Computed values

## interfacial Si vacancy (V_Si) at SiO2/Si(001), model 3, 3.4 Å into the Si from interface 1, at a site bonded to 4 Si
HSE06 results
remark: one site in one model; a nearby site is lower; a lower state of another sort isn't counted; includes a wider rearrangement of the stack; this method missed its lab check
disproportionation energy U_eff for 2 D^q → D^(q+1) + D^(q−1), q = -1: 0.38 eV

## O vacancy near the interface of orthorhombic HfO2(100) on amorphous Al2O3, a-Al2O3 side, 0.1 Å from interface 2, local coordination 2 Al + 2 Hf
r2SCAN results
remark: one site in one model; shallow levels aren't counted; a lower structure may be missing
stable charge state (EF at VBM of orthorhombic HfO2): 2 e
stable charge state with the Fermi level at the CBM of orthorhombic HfO2: -2 e

## amorphous InZnO_x (In/Zn = 1/2), O atom (bonded to 1 In and 3 Zn; 2.96 Å from the defect) at interstitial H (charge -1; as a hydroxyl; nearest metals Zn at 2.2 Å, Zn at 2.4 Å, Zn at 2.5 Å, Zn at 2.5 Å and Zn at 2.6 Å)
LAK on r2SCAN geometries results
remark: such values missed their lab check; a learned potential made the glass; it may ionize in a larger cell; metals trap two of the electrons, and in HSE06 such forms are almost never as stable as charge +1; includes a lasting rearrangement of the glass
¹⁷O QCC (C_Q): -2.56 MHz

## TiO2(101) (anatase, clean surface), ordered monolayer of the thiol C7H8S (R-SH → RS* + H*, R = benzyl, H* on a surface anion), coverage 2.58 molecules nm⁻², 1 per surface cell
r2SCAN+rVV10 on rev-vdW-DF2 geometries results
remark: not checked against measurements; protons moved, so the layer isn't quite the equation's product
grafting energy per molecule from the vapour onto the ungrafted surface (favourable when negative): -1.30 eV

## fluorite calcium difluoride, F vacancy (V_F), μ_tot(q = 0) = 1 μB, μ_tot(q = -1) = 0 μB
HSE06 + one-dimensional multiphonon theory results
remark: near or past the s-wave limit, so it only shows fast capture; such values missed their lab check badly, and real capture can be far faster
σn(T = 300 K) for direct multiphonon capture of an electron at a defect of charge 0: 6.1e-14 cm²
σn(T = 150 K) for direct multiphonon capture of an electron at a defect of charge 0: 8.5e-14 cm²
σn(T = 450 K) for direct multiphonon capture of an electron at a defect of charge 0: 5e-14 cm²
Cn (300 K, direct multiphonon capture, defect charge q = 0 before capture): 9.6e-07 cm³/s
thermal activation energy of σn near 300 K, electron capture at q = 0: -0.01 eV

## bixbyite diindium trioxide in Ia-3, Hf–F complex (Hf_In–F_i), charge +1, spin 1/2, on the In site with 6 O at a mean 2.19 Å, about C1 symmetry, nucleus: In with 6 O at 2.11 to 2.34 Å, 2.34 Å from the atom with the most spin
PBEsol on HSE06 geometries results
remark: a lower, rearranged state exists
integrated spin magnetization in the atom's Voronoi volume: -0.003 electrons

## CH3NH on the (001) face of Al/Cu-terminated η2-CuAl in the b < c < a setting
optB88-vdW//rev-vdW-DF2 results
remark: the same calculation in rev-vdW-DF2 missed its lab check
formation energy relative to CH4(g), NH3(g) and H2(g): -0.44 eV

## low-cristobalite SiO2(101) (single-silanol coverage: 4.9 nm⁻²), band of the antisymmetric deformation of CH3 bonded to Si (6 modes per cell) at the reacting site before the step O-SiMe3* + MoO2Cl2 → O-MoO2Cl* + SiMe3Cl (earlier: SiMe3(NMe2) binds at O-H and loses NMe2 as HNMe2), A_cell = 1.6 nm²
rev-vdW-DF2 results
remark: not checked against measurements
IIR per cell (E ⊥ surface): 9.1 km/mol

## Cl-modified Al(110) (13.3 Cl nm⁻² added to the bare surface), recoil ejection of AlCl from the surface, kick along the outward normal to the group fragment of 1 Al and 1 Cl as a whole with ligands that it shared with its neighbours, which has 6 Al-Al and 1 Cl-Al bonds to the surface and whose Al lies 5.69 Å below the highest atom, 0.90 nm² cell at 0 K, one trajectory after a recoil of 6.039 eV, the departing fragment being the kicked atoms with any ligands that hung on them, less any that have broken away
r2SCAN molecular dynamics results
remark: may be off, as the trajectory didn't conserve energy well
restoring force on the departing fragment at 13.57 fs: 2.49 eV/Å
restoring force on the departing fragment at 27.28 fs: 3.37 eV/Å
restoring force on the departing fragment at 44.15 fs: 2.78 eV/Å
restoring force on the departing fragment at 63.77 fs: 1.44 eV/Å
restoring force on the departing fragment at 97.7 fs: 0.87 eV/Å
restoring force on the departing fragment at 140.55 fs: 0.78 eV/Å

## the aqueous cleavage of the Si-O bond of Si(OH)3-OSi(OSiH3)3 (a cluster model of SiO2) by HF2⁻, 3 further explicit waters, etchant at 1 mol/L, associative path
ωB97M-V/C-PCM//B3LYP-D4 results
remark: this method missed its lab check; in ωB97M-V/SMD it lies below a neighboring minimum, so is no barrier from that side
G(TS2) − G(separated reactants) for H transfer at 25 °C: 28.4 kJ/mol

## In-doped ZnSe (F-43m, 6.25% of Zn sites substituted, 1.4×10²¹ cm⁻³), regularly spaced neutral dopants, constrained to the pristine r2SCAN cell, no SO coupling
r2SCAN results
remark: not checked against measurements; its carriers are neither clearly free nor bound
magnetic moment per dopant atom: 0.86 μB
spin magnetic moment at the In site: 0.26 μB
magnetic moment on the atoms neighboring In: 0.31 μB

## Fe2(CO)6(Se2)(s), molecular crystal, space group P-1, Z = 2 in the primitive cell
rev-vdW-DF2 results
remark: this method missed its lab check on differences between like compounds; melting and decomposition are ignored; this method overstates metal-organics' vapor pressures, on average over tenfold; this functional's sublimation energies depend on the pseudopotentials
vapour pressure at 0 °C expressed as log₁₀(p/Pa): -0.2
vapour pressure at 25 °C expressed as log₁₀(p/Pa): 1.2
vapour pressure at 50 °C expressed as log₁₀(p/Pa): 2.3
vapour pressure at 100 °C expressed as log₁₀(p/Pa): 4.2
T_subl at p_sat = 1 Torr: 318 K

## the aqueous cleavage of the In-O bond of InF2(H2O)-OIn(OH)2(H2O) (a cluster model of In2O3) by H3PO4, 3 further explicit waters, etchant at 1 mol/L, a path on which the metal first binds the new group
PBE0-D3(BJ)/SMD//B3LYP-D4 results
remark: this method missed its lab check; the change with temperature is unreliable; the metal has fewer neighbors than in many solids, so may react far more easily than its film; the metal may hold too few waters; ωB97M-V's barriers on metals are below measured ones; forms with a further bridge, which can be much lower, were left out
log10 k (Eyring, per bond, k in s⁻¹, 80 °C, 1 M etchant): 8.2
log10 k (Eyring, per bond, k in s⁻¹, 160 °C, 1 M etchant): 8.9

## HF adsorbate on the Si-terminated (011) surface of IrSi (axis setting b < a < c) precovered with 10.2 F atoms per nm², lateral cell area: 1.57 nm²
RPBE//rev-vdW-DF2 results
remark: the same calculation in rev-vdW-DF2 missed its lab check on clean surfaces; the surface itself rearranges; the layer rearranges into a lower form than its reference; an adsorbed state may be short-lived; the layer has a lower arrangement that the search missed; the search may have missed a lower arrangement of the layer; may include a further rebuilding of the surface
adsorption energy E_ads (negative = bound): 0.09 eV
ΔΔE_ads vs. clean surface (positive = weaker binding): 0.22 eV

## wurtzite AlN in P63mc, Ge on Al's site next to Zn on Al's site, charge +1, spin 1/2, about C1 symmetry, nucleus: Ge with 4 N at 1.83 to 1.88 Å, part of the defect, 3.76 Å from the atom with the most spin
PBEsol on HSE06 geometries results
CQ(⁷³Ge): 12.8 MHz
integrated spin magnetization in the atom's Voronoi volume: 0.000 electrons

## interstitial H near the interface of amorphous HfO2 on monolayer WSe2, 0.3 Å into the monolayer WSe2 from interface 2, bonded to 1 O at charge +1, bonded to 1 Se at charge -1, Fermi level at the VBM of monolayer WSe2, against H2 molecules
r2SCAN+rVV10 results
remark: one site in one model; not checked against measurements
formation energy, charge state 0: 1.86 eV
formation energy, charge state -1: 2.90 eV

## niobium disilicide (NbSi2) in P6222, Sn diffusion by exchange with a vacancy, Si-site substitutional–vacancy pair, vacancy also on the Si site
RPBE on r2SCAN geometries results
remark: the same calculation in r2SCAN missed its lab check
activation energy of diffusion at a fixed vacancy concentration: 0.54 eV

## bare Cu2O(111), C atom (in C8H21N2Si; bonded to 3 H and C; one of 4 alike) of reacted SiH2(NEt2)2 (split into C8H21N2Si (on Cu and O) and H (on Cu)), coverage 0.81 per nm²
HSE06 ΔSCF on r2SCAN+rVV10 geometries results
remark: its lab check passed, but had no case like this; another termination may be more stable; the surface is metastable, as it has a lower form; includes a rearrangement of the slab; other products may be lower
binding energy Eb of the carbon 1s level with respect to the vacuum level of the surface without adsorbates (calibrated to one measured line): 290.64 eV

## tungsten monocarbide (WC) in P-6m2, structure type WC, shear plane (0001), shear direction [1-100], constant 4 GPa confining pressure, otherwise relaxed, stress and strain zeroed after hydrostatic loading
PBEsol results
true shear stress at a shear strain of 17.5%: 37.6 GPa
true shear stress at a shear strain of 21%: 33.9 GPa

## amorphous In-Zn oxide (In:Zn = 1:3), O atom (bonded to 1 In and 3 Zn at 1.93 to 2.19 Å), defect-free, quenched sample 6
HSE06 on r2SCAN geometries results
remark: such values missed their lab check; a learned potential made the glass
¹⁷O QCC (C_Q): 3.02 MHz

## aqueous cleavage of the Si-O bond of Si(OH)2-O in the ring Si(OH)2O(SiH2O) (a cluster model of strained SiO2) by HO2⁻ (keeping its O-O bond), 1 M etchant, 3 more waters treated explicitly, associative channel
DLPNO-CCSD(T)/CBS//B3LYP-D4 plus ωB97M-V/SMD solvation results
remark: this method missed its lab check; another of the molecules may react from a side branch more easily
ΔG‡(25 °C, largest rise from reactants or any earlier minimum): 39.5 kJ/mol
log10 k (Eyring, per bond, k in s⁻¹, 25 °C, 1 M etchant): 5.9

## H–Ge(100)(2×1) with one Ge–H bond per dimer atom, Si atom (in C4H13N2Si; bonded to H and 2 N, and to Ge of the surface) of the adsorbed product of the step Ge-H* + SiH(NMe2)3 → Ge-SiH(NMe2)2* + HNMe2, surface coverage 0.78 nm⁻²
PBEsol ΔSCF on r2SCAN+rVV10 geometries results
remark: not checked against measurements; the product may have lower forms
core-level Si 2p3/2 binding-energy shift relative to Si bonded to H and 3 N in gaseous SiH(NMe2)3: -1.15 eV

## gaseous Mg(SiMe3)Cl, name: chloro(trimethylsilyl)magnesium
ωB97M-V//ωB97X-D3(BJ) results
Si 3p weight in the hole orbital created by vertical ionization: 46 %
Mg 3s weight in the hole orbital created by vertical ionization: 17 %
C 2p weight in the hole orbital created by vertical ionization: 10 %
H 1s weight in the hole orbital created by vertical ionization: 9 %
Cl 3p weight in the hole orbital created by vertical ionization: 7 %
Si 3s weight in the hole orbital created by vertical ionization: 4 %

## monoclinic hafnium(IV) oxide, Sr–Ti complex (Sr_Hf–Ti_Hf), charge -1, spin 1/2, about C1 symmetry, nucleus: O with 3 Hf at 2.05 to 2.12 Å, 2.68 Å from the atom with the most spin
HSE06 results
remark: this charge is never the stable one
isotropic ¹⁷O hyperfine constant A_iso: -5.62 MHz
anisotropic ¹⁷O hyperfine coupling constant b (A∥ = a + 2b): -4.18 MHz
integrated spin magnetization in the atom's Voronoi volume: 0.023 electrons
s-projected spin magnetization within the atom's PAW sphere: 0.001 electrons
PAW-sphere p spin population of the atom: 0.020 electrons

## amorphous InGaZnO4, O atom (bonded to 1 In, 1 Ga and 2 Zn; 2.86 Å from the defect) at an O vacancy with one H 2.3 Å away (charge +1; as H on metal; the missing O was bonded to 1 In, 1 Ga and 2 Zn; the metals nearest to the vacant site are Ga at 2.0 Å, Zn at 2.2 Å, Zn at 2.4 Å, In at 3.0 Å and Ga at 3.1 Å)
HSE06 on r2SCAN geometries results
remark: such values missed their lab check; a learned potential made the glass
¹⁷O QCC (C_Q): 3.33 MHz

## bare Rh(111) surface, ordered monolayer of the amine C6H7N (R-NH2 → RNH2*, R = phenyl)
r2SCAN+rVV10 on rev-vdW-DF2 geometries results
remark: this kind of calculation missed its lab check; at one density or more, not every molecule is bonded to the surface
SAM packing density with the lowest energy per adsorbate (3.22 vs 4.02 vs 4.6): 3.22 molecules/nm²

## ScAl7N8 in Cm, interstitial Pt, an ordered alloy
DD-RSH-CAM results
remark: a lower state may be missing; not converged with the cell's size; this method missed its lab check on levels
photoluminescence linewidth at 300 K for recombination of a conduction-band electron with the defect in charge state +1: 0.64 eV

## tantalum disilicide (TaSi2) in P6222, Ca diffusion by exchange with a vacancy, Si-site substitutional–vacancy pair, vacancy also on the Si site
RPBE on r2SCAN geometries results
remark: not checked against measurements
solute–vacancy binding energy (positive = attractive): 1.34 eV

## the aqueous cleavage of the Si-Si bond of SiF3-SiH2CH3 (a cluster model of carbon-doped silicon) by OH⁻, 3 further explicit waters, etchant at 1 mol/L, associative path
ωB97M-V/SMD//B3LYP-D4 results
remark: this method missed its lab check; the change with temperature is unreliable
ΔG‡(80 °C, largest rise from reactants or any earlier minimum): 96.0 kJ/mol
log10 k (Eyring, per bond, k in s⁻¹, 80 °C, 1 M etchant): -1.3

## 4H-carborundum, Mg–Sc complex (Mg_Si–Sc_Si), 4H polytype, charge -1, spin 1, on the hexagonal site of Si and the quasi-cubic site of Si, about C1 symmetry, nucleus: Si with 4 C at 1.81 to 1.89 Å, 1.81 Å from the atom with the most spin
PBEsol on HSE06 geometries results
remark: the ground state is unsure
integrated spin magnetization in the atom's Voronoi volume: 0.008 electrons

## single Au adatom on clean RuAl(110)
transition-state theory on RPBE with rev-vdW-DF2's prefactor results
remark: the same calculation in r2SCAN+rVV10 missed its lab check on barriers
adatom hop rate per path along the easy diffusion direction at 25 °C: 3.3e+08 s⁻¹
adatom hop rate per path along the easy diffusion direction at 100 °C: 1.7e+09 s⁻¹
adatom hop rate per path along the easy diffusion direction at 250 °C: 1.1e+10 s⁻¹
adatom hop rate per path along the easy diffusion direction at 400 °C: 3e+10 s⁻¹

## amorphous InGaZnO_x (In/Ga/Zn molar ratio 1/3/6), O atom (of a hydroxyl; neighbours Ga at 1.96 Å (which has 5 O), Zn at 2.11 Å (5 O); H at 0.981 Å; 0.98 Å from the defect) at interstitial H (charge -1; as a hydroxyl; nearest metals Ga at 2.5 Å, Zn at 2.7 Å, Ga at 2.8 Å, Zn at 2.9 Å and In at 2.9 Å)
HSE06 ΔSCF on r2SCAN geometries results
remark: a learned potential made the glass; metals trap two of the electrons, and in HSE06 such forms are almost never as stable as charge +1; includes a lasting rearrangement of the glass; without the cell's charged background, about 0.2 eV higher per unit of positive charge
O 1s core-level shift (CLS) from the mean O binding energy in the pristine film: -0.07 eV